DFT results

Q: What does r2SCAN + SOC + Boltzmann transport give for YCoSi2 (Cmcm) (remark: the same calculation in r2SCAN missed its lab check)?
A: The phonon-limited electron mean free path at 295 K along the a axis, calculated as ρλ divided by the phonon-limited resistivity is 5.40 nm, the electron mean free path in the b direction at 295 K, as the ρλ product over the electron-phonon resistivity is 4.51 nm, the EMFP at 295 K, ∥ c (ρλ product / phonon-limited resistivity) is 5.52 nm, the a-axis electron mean free path at 295 K (current-weighted average) is 6.02 nm, the current-weighted electron mean free path along the b axis at 295 K is 4.64 nm and the electron mean free path along [001], weighted by contribution to the current, at 295 K is 5.96 nm.

Task: estimate the PBEsol + Boltzmann transport result for Ir3Li (Imm2, #44) (remark: the same calculation in r2SCAN missed its lab check).
Answer: phonon-limited electron mean free path at 295 K along the a axis, calculated as ρλ divided by the phonon-limited resistivity 5.81 nm, electron mean free path in the b direction at 295 K, as the ρλ product over the electron-phonon resistivity 4.46 nm, EMFP at 295 K, ∥ c (ρλ product / phonon-limited resistivity) 4.97 nm, a-axis electron mean free path at 295 K (current-weighted average) 6.72 nm, current-weighted electron mean free path along the b axis at 295 K 5.23 nm and electron mean free path along [001], weighted by contribution to the current, at 295 K 5.48 nm